{"formula": "Nb₂AlC MAX phase", "sg": "P6₃/mmc", "case": "C-site Br (BrC), 1-in-8 replacement", "xc": "DFT (PBEsol)", "substitution energy [eV]": 5.36}